First-principles data

Calculations on Os_C in diamond (C) (net spin 1 μB at charge +1 and 0 μB at charge 0) with DD-r2SCAN yield a (0/+1) defect level above the top of the valence band of 0.54 eV and a (0/+1) defect level below the bottom of the conduction band of 5.05 eV.
With r2SCAN ΔSCF on r2SCAN+rVV10 geometries, we obtain for an S atom (in CH3O3S; bonded to 3 O and C) of the adsorbed product of the step OH* + MeSO3H → O3SMe* + H2O on hydroxylated hexagonal La2O3(0001) surface at a coverage of 10.0 OH nm⁻² (coverage 0.83 per nm²) (remark: its lab check passed, but had no case like this; one of several forms of this termination; the surface is metastable, as it has a lower form; the product may have lower forms; a little less sure, as it converged slowly) a S 2p3/2 BE (vs. E_vac of the adsorbate-free surface, one-point calibration to experiment) of 172.56 eV.
Calculations on the gas-phase dissociative electron attachment e⁻ + SbFBr2 → SbBr2⁻ + F with CCSD(T)//ωB97X-D3(BJ) (remark: not checked against measurements; a ground state's spin is unsure) yield a thermochemical onset at 0 K of 2.60 eV.
With r2SCAN meta-GGA, we obtain for a Zn atom (bonded to 6 O; 2.73 Å from the defect) at interstitial H (charge +1; as a hydroxyl; nearest metals Zn at 2.4 Å, In at 2.4 Å, Zn at 2.5 Å, Zn at 2.7 Å and Zn at 2.7 Å) in a-InGaZnO (In:Ga:Zn = 1:3:2) (remark: such values missed their lab check; a learned potential made the glass) a ⁶⁷Zn NMR quadrupolar coupling parameter C_Q of 12.1 MHz and an electric field gradient asymmetry parameter of 0.79.
Calculations on Os4LaAs12 (space group Im-3) (r2SCAN structure) with r2SCAN + SOC + Boltzmann transport with a constant relaxation time (remark: the same calculation in r2SCAN missed its lab check on Hall coefficients for a constant mean free path) yield an ordinary Hall coefficient for ω_cτ ≪ 1 at 295 K (R_H < 0 for electrons) of 23.9 ×10⁻¹⁰ m³/C.
With HSE06 hybrid DFT, we obtain for C on O's site next to Si on Hf's site in monoclinic HfO2 (space group P21/c) (charge +1, spin 1/2, on the O site with 4 Hf at a mean 2.20 Å, about C1 symmetry, nucleus: O with 3 Hf at 2.06 to 2.16 Å, 2.85 Å from the atom with the most spin) (remark: this charge is never the stable one) a smallest-magnitude principal value of the ¹⁷O hyperfine tensor of -3.99 MHz, an intermediate-magnitude principal value of the ¹⁷O hyperfine tensor of -4.05 MHz, a largest-magnitude principal value of the ¹⁷O hyperfine tensor of -8.74 MHz and a core-polarization contribution to the ¹⁷O isotropic hyperfine coupling constant of 0.96 MHz.
With r2SCAN+rVV10, we obtain for BuSH adsorbed on β-Si3N4(0001) with 6.0 F and 6.0 NH per nm² (coverage 0.67 per nm², intact) (remark: not checked against measurements) an energy of adsorption, negative when adsorption is favorable of -0.56 eV.
With transition-state theory on HSE06-D3(BJ)//r2SCAN+rVV10, we obtain for the reaction O-H* + MoO2Cl2 → O-MoO2Cl* + HCl at a full inhibitor layer of aniline (bound by aniline + OH* → C6H6N* + H2O; 4.5 per nm²), less one molecule per cell, on amorphous Al2O3 with 7.2 OH per nm² (1.11 nm² cell, gas at 10 Pa) (remark: not checked against measurements; a structure isn't fully relaxed; from a constrained structure, not a true saddle; one patch of a glass that a learned potential made; the slab has a lower form; with estimated vibrations) a base-10 logarithm of the per-site net rate in s⁻¹ at 250 °C, assuming no competing reactions of -2.9, a base-10 logarithm of the per-site net rate in s⁻¹ at 400 °C, assuming no competing reactions of -2.5 and a base-10 logarithm of the per-site net rate in s⁻¹ at 550 °C, assuming no competing reactions of -2.2.
With rev-vdW-DF2, we obtain for the Ti(NH2)I4* fragmentation step giving TiI4* + NH2* on a TiN(100) slab with an N/Ti mixed termination (remark: this method missed its lab check; the top lies below the separated reactants or products) an activation energy from the adsorbed reactant of 1.11 eV.
With HSE06 on r2SCAN geometries, we obtain for an In atom (neighbours O at 2.11, 2.12, 2.12, 2.17 and 2.21 Å; nearest metal Zn at 3.13 Å; 4.8 Å from the defect) at an O vacancy (charge +1; the missing O was bonded to 1 In, 1 Ga and 2 Zn; nearest metals Ga at 1.9 Å, In at 2.2 Å, Zn at 2.4 Å, Zn at 2.6 Å and Ga at 3.4 Å) in InGaZnO4 quenched into the amorphous state at 270 K ps⁻¹ (remark: not checked against measurements; a learned potential made the glass; this method's Ga and In couplings were 30 to 70% too small in two measured radicals; the isotropic part lacks core polarization; this form is never the stable one in HSE06) an isotropic ¹¹⁵In HFCC of 42.0 MHz, a smallest-magnitude principal value of the ¹¹⁵In hyperfine tensor of 40.1 MHz, a principal value of A(¹¹⁵In) with the second-largest magnitude of 40.2 MHz and a strongest principal hyperfine coupling to the indium-115 nucleus of 45.6 MHz.
Calculations on the fragmentation of gaseous MoCl2Br⁺ to MoCl2⁺ and a neutral Br atom with ωB97M-V//ωB97X-D3(BJ) (remark: not checked against measurements) yield an energy change on dissociation at 0 K of 2.92 eV.
Calculations on ZB AlN containing 8.33% calcium and 8.33% hafnium (cation basis) (stress-free, one quasi-random Al40Ca4Hf4N48 cell) with r2SCAN meta-GGA (remark: not checked against measurements) yield an a-axis length of 4.486 Å.
With PBE0-D3(BJ)//ωB97X-D3(BJ), we obtain for gaseous AsCl (name: arsenic monochloride) (remark: not checked against measurements) a vertical ionisation energy (VIE) of 9.11 eV, an adiabatic ionization potential of 9.00 eV, a vertical electron affinity EA_v of 1.12 eV, an AEA of 1.24 eV and a vertical detachment energy of the anion of 1.36 eV.
With B2GP-PLYP-D3(BJ)//ωB97X-D3(BJ), we obtain for gaseous Mn(CO)2 (name: dicarbonylmanganese) (remark: not checked against measurements; spin-contaminated) a vertical ionisation energy (VIE) of 6.86 eV and a vertical electron affinity EA_v of 0.08 eV.
With r2SCAN-D4/SMD//B3LYP-D4, we obtain for aqueous-phase Si–N bond cleavage by H2O in the silicon nitride model cluster Si(NH2)(OH)2-NH2 (3 further explicit waters, in pure water, a second alternative to the lowest path found, associative path) (remark: this method missed its lab check; ωB97M-V's Si-N barriers are far below those from measured etch rates) an effective activation Gibbs energy at 25 °C (maximum rise above the lowest preceding minimum, reactants included) of 41.6 kJ/mol.
Calculations on tetragonal (P42/nmc) HfO2 co-doped with 6.25 at.% Mg and 12.5 at.% Ta (cation basis) (stress-free, one quasi-random Hf26Ta4Mg2O64 cell) with r2SCAN+rVV10 (remark: the tetragonal cell is distorted, and is tetragonal only on average) yield a Bader charge of Ta (average) of 3.04 e, a Bader charge of Hf (average) of 2.73 e, a Bader charge of Mg (average) of 1.77 e and a Bader charge of O (average) of -1.36 e.
Calculations on the gas-phase dissociative ionization e⁻ + Ir(chd) → Ir⁺ + chd + 2 e⁻ (chd: 1,3-cyclohexadiene) with PBE0-D3(BJ)//ωB97X-D3(BJ) (remark: not checked against measurements; includes a large, rough spin-orbit shift; a ground state's spin is unsure) yield a thermochemical onset at 0 K of 11.22 eV.
With ωB97M-V//ωB97X-D3(BJ), we obtain for the gas-phase dissociation Ti(iPr)Cl3 → Ti(iPr)Cl2 + Cl (remark: not checked against measurements) a BDE(0 K) of 4.13 eV.
Calculations on Ca_In in zinc blende InAs (charge -1) with DFT (PBEsol) (remark: the host's gap nearly or wholly closes in this functional) yield a Ca–As bond-stretching stiffness for each of the 4 As atoms closest to Ca of 4.6 eV/Å².
With B2GP-PLYP-D3(BJ)//ωB97X-D3(BJ), we obtain for the gas-phase dissociation Mo(NtBu)H → MoH + NtBu (remark: not checked against measurements) a BDE(0 K) of 4.32 eV.
With r2SCAN ΔSCF on r2SCAN+rVV10 geometries, we obtain for a Hf atom (in C6H18HfN3; bonded to 3 N, and to 3 Al of the surface) of the adsorbed product of the step Hf(NMe2)4 → Hf(NMe2)3* + NMe2* on bare Al(111) (coverage 0.91 per nm²) (remark: not checked against measurements; the product may have lower forms; less sure for a transition metal in a compound) a core-level Hf 4f7/2 binding-energy shift (relative to Hf bonded to 4 N in gaseous Hf(NMe2)4, after adding the adsorbate-free surface's work function) of -0.77 eV, an initial-state part of the Hf 4f7/2 shift (relative to Hf bonded to 4 N in gaseous Hf(NMe2)4, after adding the adsorbate-free surface's work function) of 1.76 eV and a final-state (screening) part of the Hf 4f7/2 shift (relative to Hf bonded to 4 N in gaseous Hf(NMe2)4, after adding the adsorbate-free surface's work function) of -2.53 eV.
With rev-vdW-DF2//r2SCAN+rVV10, we obtain for the reaction C3H9OSi* + H2 → C3H10OSi + H* at a full inhibitor layer of (dimethylamino)trimethylsilane (bound by SiMe3(NMe2) + H* → SiC3H9* + C2H7N; 2.7 per nm²) on amorphous MoO3 with 4.1 OH/nm² (model of the native oxide on Mo) (1.46 nm² cell) (remark: r2SCAN+rVV10 missed its lab check on layers' densities and losses; a higher saddle may lie on the way; one patch of a glass that a learned potential made) a ΔE‡ (from the adsorbed state) of 1.24 eV and a transition-state level, with the zero of energy at the separated reactants of 1.26 eV.
With r2SCAN on HSE06 geometries, we obtain for the (C_N + V_N) complex in 2H-AlN (charge -1, spin 1/2, about Cs symmetry, nucleus: Al with 4 N at 1.87 to 1.89 Å, 5.95 Å from the atom with the most spin) a ²⁷Al quadrupolar coupling constant of 1.13 MHz and a spin density integrated over the atom's Voronoi cell of 0.009 electrons.
Calculations on an ordered monolayer of the alcohol C12H26O (R-OH → RO* + H*, R = dodecyl, H* on a surface anion) on bare monoclinic ZrO2(-111) (4.51 molecules per nm², 2 per cell) with optB88-vdW on rev-vdW-DF2 geometries (remark: not checked against measurements; protons moved, so the layer isn't quite the equation's product) yield a grafting energy per molecule from the vapour onto the ungrafted surface (favourable when negative) of -2.67 eV.